Formula  Symmetry  Theory  Remark  Result
TlCuRhBr6  C2  r2SCAN+rVV10  -  magnitude of the Cu spin magnetic moment with spin-orbit coupling 0.48 Bohr magnetons
LaY3Au4  R-3m, #166  r2SCAN meta-GGA  -  Re εr at 633 nm wavelength -4.1; imaginary relative permittivity (2nk) at 633 nm 9.7
La2CoGeN  P21/m  r2SCAN meta-GGA  metallic, and in good metals electrons carry most of the heat  B/G 2.18; longitudinal elastic wave velocity (vl) 4.37 km s⁻¹; vt 2.33 km s⁻¹; average elastic wave velocity vm 2.60 km s⁻¹; Debye temperature 281 K; lower limit of lattice thermal conductivity 0.66 W/(m K)
Sc4RhCu2Ag  R-3m  r2SCAN meta-GGA  -  electric field gradient Vzz at Rh 2.70 ×10²¹ V/m²; electric field gradient asymmetry η at the rhodium nucleus 0.00; electric field gradient Vzz at Cu -0.33 ×10²¹ V/m²; electric field gradient asymmetry η at the copper nucleus 0.00; Cu quadrupolar coupling magnitude 1.75 MHz; highest Cu NQR frequency 0.873 MHz
ThGe2  Cmcm, #63  r2SCAN meta-GGA  -  resistivity × MFP, worst axis 56.5 ×10⁻¹⁶ Ω m²
Hf5Ru6Zn  Immm, #71  r2SCAN meta-GGA  -  L* value 75; a* value 2; CIELAB b* 2; CIELAB chroma C* 2
Sc3RuRh2Ga3  P-62m, #189  r2SCAN meta-GGA  -  average net Bader charge per Sc atom 1.56 e; average net Bader charge per Ru atom -1.13 e; average net Bader charge per Rh atom -1.56 e; average net Bader charge per Ga atom -0.15 e
Cs2RbUF8  I-4m2, #119  HSE06 hybrid DFT  -  calculated E_gap 3.4 eV
TiTa2C3  Immm  r2SCAN meta-GGA  -  shear modulus G 230 GPa; modulus of elasticity 555 GPa; Poisson's ratio ν 0.21; ρ_calc 11.4 g/cm³; modulus of hydrostatic compression 315 GPa; universal anisotropy index (5G_V/GR + KV/KR − 6) 0.11
Sr4Ca3Pd2  C2/m, #12  r2SCAN meta-GGA  -  magnetic moment per atom 0.0 μB/atom
Ag2MnGeSe4  Pmn2_1, #31  r2SCAN+rVV10  -  NN Ge–Se separation 2.36 Å; NN Mn–Se separation 2.50 Å; NN Ag–Se separation 2.59 Å
Sr3Pd6Sn2  Im-3m, #229  r2SCAN meta-GGA  -  formation energy -0.7 eV per atom